{"formula": "tetragonal Cs₃GeF₇", "sg": "P4/mbm", "xc": "r2SCAN shifted to the HSE06 gap", "onset of direct absorption at 1 per μm [eV]": 8.96, "theoretical onset above band gap [eV]": 2.03, "onset of direct absorption at 10 per μm [eV]": 9.16, "direct absorption at 589 nm [per μm]": 0.00, "efficiency of an ideal solar cell 0.5 μm thick by direct absorption [%]": 0.0}
{"formula": "monoclinic Na₃Ac₂BiS₆", "sg": "C2/m", "xc": "r2SCAN+rVV10 shifted to the HSE06 gap", "refractive index at long wavelengths": 2.38, "electronic permittivity": 5.67, "refractive index at 589 nm": 2.53, "birefringence at long wavelengths": 0.120, "birefringence at 589 nm": 0.147, "Abbe number": 12}